DFT results

magnesium pyrovanadate in C2/m / DFT-PBEsol (remark: without LO-TO splitting) / highest-frequency Γ mode without LO–TO splitting: 911 1/cm
PtPS in P213 / PET-OMat-S (machine-learned potential) (remark: without LO-TO splitting) / highest-frequency Γ mode without LO–TO splitting: 382 1/cm
AuCu2InSn4 in P-3m1 / PET-OMAD-S (machine-learned potential) (remark: without LO-TO splitting) / highest-frequency Γ mode without LO–TO splitting: 184 1/cm
Sc2BiSbTe6 in Pm / SevenNet-0+D3(BJ) (machine-learned potential) (remark: without LO-TO splitting) / highest-frequency Γ mode without LO–TO splitting: 205 1/cm
Pt4NiCu4 in I4/mmm / DFT (r2SCAN) (remark: without LO-TO splitting) / highest-frequency Γ mode without LO–TO splitting: 212 1/cm
AuCu4 in I4/mmm / EAM (force field) (remark: doubtful: it relaxed to a cell whose proportions differ from the given one's by over 8%; without LO-TO splitting) / highest-frequency Γ mode without LO–TO splitting: 256 1/cm
TlCuBiCl6 in C2 / DFT-PBEsol (remark: without LO-TO splitting) / highest-frequency Γ mode without LO–TO splitting: 268 1/cm
Sc2Cu2Bi in P4/mbm / MACE-MPA-0 (machine-learned potential) (remark: without LO-TO splitting) / highest-frequency Γ mode without LO–TO splitting: 215 1/cm
Ba2Sr3Pd in Immm / DFT-PBEsol (remark: without LO-TO splitting) / highest-frequency Γ mode without LO–TO splitting: 141 1/cm
W3Cr in Fm-3m / DFT (LDA) (remark: without LO-TO splitting) / highest-frequency Γ mode without LO–TO splitting: 251 1/cm
Ga4TeS3 in Cm / rVV10 (remark: without LO-TO splitting) / highest-frequency Γ mode without LO–TO splitting: 325 1/cm
Ti4Ni2P3 in Amm2 / MACE-MPA-0 (machine-learned potential) (remark: without LO-TO splitting) / highest-frequency Γ mode without LO–TO splitting: 357 1/cm
TiMo2 in P-3m1 / PET-MAD-S 1.6 (machine-learned potential) (remark: without LO-TO splitting) / highest-frequency Γ mode without LO–TO splitting: 242 1/cm
YRuSn2 in Cmcm / PET-OMat-S (machine-learned potential) (remark: without LO-TO splitting) / highest-frequency Γ mode without LO–TO splitting: 189 1/cm
FeCo4Al3 in P4/mmm / PET-OMat-S (machine-learned potential) (remark: without LO-TO splitting) / highest-frequency Γ mode without LO–TO splitting: 385 1/cm
CsClF2 in Pnnm / DFT-PBEsol (remark: without LO-TO splitting) / highest-frequency Γ mode without LO–TO splitting: 482 1/cm
Cd3Hg2S5 in Imm2 / Stillinger-Weber (force field) (remark: without LO-TO splitting) / highest-frequency Γ mode without LO–TO splitting: 375 1/cm
CsHgInCl6 in P312 / PET-OMat-S (machine-learned potential) (remark: without LO-TO splitting) / highest-frequency Γ mode without LO–TO splitting: 246 1/cm
BaSr2O3 in Immm / DFT-PBEsol (remark: without LO-TO splitting) / highest-frequency Γ mode without LO–TO splitting: 345 1/cm
Sr2MgNiIn6 in P-3m1 / SevenNet-0 (machine-learned potential) (remark: without LO-TO splitting) / highest-frequency Γ mode without LO–TO splitting: 196 1/cm
YMoN3 in Pmc21 / SevenNet-l3i5 (machine-learned potential) (remark: without LO-TO splitting) / highest-frequency Γ mode without LO–TO splitting: 783 1/cm
PtAg2Cu4 in R3m / EAM (force field) (remark: without LO-TO splitting) / highest-frequency Γ mode without LO–TO splitting: 253 1/cm
Mg5Sn2 in Ibam / DFT-PBEsol (remark: without LO-TO splitting) / highest-frequency Γ mode without LO–TO splitting: 275 1/cm
RuCo2Ni in P-6m2 / DFT-PBEsol (remark: without LO-TO splitting) / highest-frequency Γ mode without LO–TO splitting: 297 1/cm